| Formula | Space group | Theory | DOS near EF (about ±0.4 eV) [states/eV per atom] |
|---|---|---|---|
| Rh5Cu2 | Immm | hybrid DFT (HSE06) | 0.829 |